Calculations on La4Pt2Pd6Al7Ni [Amm2] (middle pair) with DFT (r2SCAN) yield a density of states within about 0.4 eV of the Fermi energy of 0.673 states/eV per atom and an E(pair) − E(isolated defects) of -0.054 eV.

Calculations on a substitutional Fe impurity at the vanadium site (Fe_{V}) in TeV3 [Pm-3n] (1 out of 24) with r2SCAN+rVV10 yield a density of states within about 0.4 eV of the Fermi energy of 0.650 states/eV per atom, a near-EF spin polarization of 3.74 %, a total spin moment per cell of 2.334 Bohr magnetons and a highest spin moment of any atom of 2.508 Bohr magnetons.

Calculations on Nb3Ru8TaTi4 [R-3m] with TASK yield a density of states within about 0.4 eV of the Fermi energy of 1.028 states/eV per atom.

Calculations on AuHfZn4 [P6/mmm] with hybrid DFT (HSE06) yield a density of states within about 0.4 eV of the Fermi energy of 0.303 states/eV per atom.